compound  symmetry  case  functional  remark  result
amorphous indium gallium zinc oxide with an atomic ratio of In:Ga:Zn = 2:1:1  -  O atom (bonded to 2 In, 1 Ga and 1 Zn; 3.89 Å from the defect) at an O vacancy holding two H (charge +2; as one H on metal and a hydroxyl; the missing O was bonded to 1 In, 1 Ga and 2 Zn; nearest metals In at 1.8 Å, Zn at 2.0 Å, Zn at 2.2 Å, Ga at 2.4 Å and Zn at 3.6 Å)  LAK on r2SCAN geometries  such values missed their lab check; a learned potential made the glass  ¹⁷O quadrupolar coupling constant C_Q 0.60 MHz
F_O in amorphous In-Ga-Zn-O (In:Ga:Zn = 1:4:1)  -  on a threefold-coordinated O site with Ga neighbors at 1.80, 1.81 and 2.03 Å in the pristine host  HSE06  a learned potential made the glass; not checked against measurements; one site in one model; the ion has left its site, so it's more like an interstitial near a neutral vacancy  transition level (+/-) below E_c -0.43 eV
BiNi2Y5  I4/mcm, tetragonal  r2SCAN-relaxed structure  r2SCAN + Boltzmann transport with a constant mean free path  this method missed its lab check; the bands' parts of the mean Hall coefficient nearly cancel, so unequal scattering could change even its sign  ordinary Hall effect (OHE) coefficient in a weak a-axis magnetic field at 295 K (negative for electrons) 4.71 ×10⁻¹⁰ m³/C; low-field ordinary R_H (295 K, H ∥ c) -5.85 ×10⁻¹⁰ m³/C; ordinary R_H at 295 K (low-field limit, directional average, negative if electron-like) 1.19 ×10⁻¹⁰ m³/C
the aqueous cleavage of the Si-N bond of SiF3-N(SiH3)2 (a cluster model of silicon nitride) by NH2O⁻  -  3 further explicit waters, etchant at 1 mol/L, associative path  ωB97M-V/SMD//B3LYP-D4  this method missed its lab check  electronic energy of the fourth transition state relative to the separated reactants (Si-O forms) -121.1 kJ/mol; E_rel of intermediate 4 (adduct, electronic energy, zero at isolated reactants) -151.4 kJ mol⁻¹; electronic energy of the fifth transition state relative to the separated reactants (H transfer) -126.3 kJ/mol; electronic energy of INT5 (adduct) relative to the isolated reactants -149.0 kJ mol⁻¹; electronic energy of the sixth transition state relative to the separated reactants (Si-N breaks) -146.1 kJ/mol; product complex (PC) electronic energy relative to infinitely separated reactants -173.9 kJ mol⁻¹
SiMe3(NHSiMe3) adsorbed on AlN(0001), with NH2 on three in four of the top Al atoms and NH3 on the rest  -  coverage 1.00 × 10¹⁴ cm⁻², molecular state  RPBE-D3//r2SCAN+rVV10  not checked against measurements; the slab has an unscreened polarization field  electronic adsorption energy ΔE_ads, exothermic negative -0.65 eV
amorphous In-Zn oxide (In:Zn = 1:5)  -  O atom (bonded to 1 In and 3 Zn; 2.42 Å from the defect) at interstitial H (charge -1; as H on metal; nearest metals Zn at 1.6 Å, Zn at 1.7 Å, Zn at 2.7 Å, Zn at 2.8 Å and In at 2.8 Å)  HSE06 on r2SCAN geometries  such values missed their lab check; a learned potential made the glass; usually not the lowest form at this charge  ¹⁷O quadrupolar coupling constant C_Q 2.33 MHz
GaAs  F-43m, cubic  ordered alloy formed by replacing 1 out of every 8 Ga atoms with Zn, cell formula Ga7ZnAs8, SG F-43m, charge 0, tensile axis [111], other σ_ij = 0  r2SCAN  -  interatomic distance of the most elongated Ga-As neighbor pair at 12.5% strain in tension 2.714 Å; interatomic distance of the most elongated Ga-As neighbor pair at 15% strain in tension 2.808 Å; interatomic distance of the most elongated Ga-As neighbor pair at 16.5% strain in tension 2.890 Å; interatomic distance of the most elongated Ga-As neighbor pair at 17.5% strain in tension 2.949 Å; interatomic distance of the most elongated Ga-As neighbor pair at 18.8% strain in tension 3.013 Å; interatomic distance of the most elongated Ga-As neighbor pair at 20% strain in tension 3.557 Å
amorphous indium gallium zinc oxide with an atomic ratio of In:Ga:Zn = 1:3:2  -  O atom (neighbours Ga at 1.87 Å (which has 4 O), Zn at 1.95 Å (4 O), In at 2.15 Å (6 O), In at 2.24 Å (6 O)), melt-quench model no. 2, without defects, 1 eV smearing, energy calibration from the experimental ZnO peak position  LAK with a full core hole on r2SCAN geometries  such values missed their lab check; a learned potential made the glass  oxygen K-edge photoabsorption onset (defined by σ reaching 0.25 Mb) 532.64 eV; O K-edge XAS centroid (528–548 eV) 538.72 eV; O K-edge XANES peak energy (peak 1 of 2) 534.3 eV; energy of the 2nd of 2 peaks in the O K-edge XANES 538.2 eV
hydrogen-free a-SiOC containing 9 at.% carbon (Si42C10O64 cell)  -  reaction Si-C + H2O → Si-OH + H-C of one molecule with one Si-C bond, one representative site: d(Si–C) = 1.89 Å, attacked Si neighbors 2 O + 2 C, leaving C neighbors 4 Si, ∠Si–C–Si = 84°, 103°, 112° from this bond  r2SCAN on r2SCAN+rVV10 geometries  barely checked against measurements; the glass is a bond-switching model; probably about 0.2 eV too low, to judge by coupled cluster on molecules  barrier height ΔE‡ relative to the infinitely separated molecule and glass 2.63 eV; energy barrier relative to the most stable pre-reaction complex at the bond 2.40 eV
bare (111) face of copper  -  reaction Ru(tmm)(CO)3 → Ru(CO)3* + tmm* (Ru(tmm)(CO)3 = tricarbonyl(trimethylenemethane)ruthenium) at a full inhibitor layer of aniline (bound by aniline → C6H6N* + ½ H2; 5.4 per nm²), less one molecule per cell,, A = 1.48 nm², P = 10 Pa  transition-state theory on rev-vdW-DF2//r2SCAN+rVV10  not checked against measurements; the top may be a constrained point on the way into the layer; with estimated vibrations  Arrhenius activation energy of the reaction from the adsorbed state at 250 °C 2.94 eV; log10 of the first-order rate constant for reaction of the adsorbed species, in s⁻¹, at 250 °C -15.0; base-10 logarithm of the reverse rate coefficient in s⁻¹ at 250 °C 4.4; log10(r_fwd / s⁻¹) per site at 250 °C, reverse reaction neglected -25.4
gaseous ZnMe(tBu)  -  name: (tert-butyl)(methyl)zinc  r2SCAN-D4//ωB97X-D3(BJ)  not checked against measurements; more diffuse functions might bind the anion more; the ion is at best metastable  adiabatic electron affinity -0.26 eV; VDE (anion) 0.32 eV
β-Si3N4(0001) with 6.0 OH and 6.0 NH per nm²  -  etch step (*N)2(*NH)SiF + HF(g) + NH3(g) → (*N)(*NH)SiF2 + *NH + NH3(g) (HF breaking the Si-N back bond (to *N), with NH3 as the proton's relay), 1.50 nm² cell  r2SCAN+rVV10  this method missed its lab check on barriers; a better way to the gas may need less; the surface is metastable, as it has a lower form  overall energy barrier (largest increase from any state to a subsequent one, including desorption) 1.28 eV